CsGdO2 (P63/mmc) was studied in RS-DDH, where its magnetic moment per atom equals 1.8 μB/atom. Within rVV10, CoSi2 (P4/mmm) is found to have a magnetic moment per atom of 0.1 μB/atom. Cs2CaMnBr6 (P-3m1) was studied in r²SCAN+rVV10, where its magnetic moment per atom equals 0.5 μB/atom. Within DFT-LDA, Mg3Co2Ga (P4/mmm) is found to have a magnetic moment per atom of 0.1 μB/atom.